DFT results

| formula | symmetry | theory | remark | heat of formation [eV atom⁻¹] | experimental value |
|---|---|---|---|---|---|
| SrCuCrS3 | P2_1/m | r2SCAN+rVV10 | - | -1.39 | - |
| Heusler HfPd2Sn | Fm-3m | MACE-MPA-0 (machine-learned potential) | - | -0.71 | - |
| K3AgF4 | P6_3/mmc | r2SCAN | - | -2.45 | - |
| YIn3Ir4O14 | R-3m | HSE06 | doubtful | -1.37 | - |
| Sc2Pt5Ge | Pbam | r2SCAN+D3(BJ)-ATM | doubtful: it includes the strain energy of another functional's geometry | -1.02 | - |
| Rb2PdH4 | I4/mmm | SOGGA | doubtful: it includes the strain energy of another functional's geometry | -0.27 | - |
| BaCuSeF | P4/nmm | vdW-DF2 | doubtful: it includes the strain energy of another functional's geometry | -2.16 | - |
| RuCuAl4 | P4/nbm | r2SCAN | doubtful: it includes the strain energy of another functional's geometry | -0.30 | - |
| Hf2Pt2AlSb | I-42d | LAK | doubtful: it includes the strain energy of another functional's geometry | -1.10 | - |
| K2PbMoWO8 | R3m | r2SCAN+rVV10 | doubtful: it includes the strain energy of another functional's geometry | -2.21 | - |
| VW3B8 | P6/mmm | PBEsol | - | -0.30 | - |
| Cu2InSe2S | Cc | r2SCAN+SOC | doubtful: it includes the strain energy of another functional's geometry | -0.48 | - |
| Hf11ZrFe2Ni2 | Amm2 | PBEsol | - | -0.18 | - |
| InSbTe2S | Cm | rVV10 | - | -0.25 | - |
| Lu2Zr2O7 pyrochlore | - | PBEsol | - | -3.48 | - |
| AlGa3N2PSb | Imm2 | r2SCAN | - | -0.20 | - |
| Bi2S3O12 | C2/c | mBEEF | doubtful: it includes the strain energy of another functional's geometry | -1.58 | Bi2S3O12 (phase not stated): formation enthalpy = -2544.3 kJ/mol, or -1.5512 eV/atom (298 K) |
| ordered In0.4Al0.6P | R3m | PBEsol | - | -0.40 | - |
| Mo4GaGeC2 | P-6m2 | vdW-DF3-opt1 | doubtful: it includes the strain energy of another functional's geometry | -0.16 | - |
| La4Hf3O12 | R-3 | MACE-MPA-0 (machine-learned potential) | - | -3.69 | - |
| Sc3SnO | P4/mbm | PBEsol | - | -1.63 | - |
| Al5P3AsSb | R3m | HSE06 | - | -0.57 | - |
| CaLa2ZrO6 | P2_1/c | LDA | doubtful: it includes the strain energy of another functional's geometry | -3.66 | - |
| La3CePt16In4 | P-43m | HSE06 | doubtful: it includes the strain energy of another functional's geometry | -0.97 | - |
| Li3Ag8 | C2/m | vdW-DF-cx | doubtful: it includes the strain energy of another functional's geometry | -0.12 | - |
| Ba3SrPd4Te4 | C2 | MACE-MPA-0 (machine-learned potential) | - | -1.19 | - |
| Zr2Pd2Cu2GaAl | P-4m2 | PBEsol | - | -0.59 | - |
| Hf6NO | R-3 | r2SCAN+D3(BJ) | doubtful: it includes the strain energy of another functional's geometry | -1.28 | - |
| Ni4Au3In2 | C2/m | AM05 | doubtful: it includes the strain energy of another functional's geometry | -0.08 | - |
| Cu2HgSnSe2S2 | Fmm2 | HSE06 | - | -0.39 | - |
| IrRh4 | I4/m | r2SCAN+D3(BJ)-ATM | - | -0.02 | - |
| ScAuIn | P-62m | PBEsol | - | -0.71 | - |